(110) AgCdGaTe3 surface in I-42d
functional: r²SCAN
surface formation energy: 0.27 J/m^2

(010) Cd4OS3 surface in Pmn21
functional: r²SCAN
surface formation energy: 0.48 J/m^2

orthorhombic SrPbO3 in Pnma, (010) surface
functional: PBEsol
surface formation energy: 0.95 J/m^2

(20-3) Sc2Hf3N4 surface in C2/m
functional: r²SCAN
surface formation energy: 1.61 J/m^2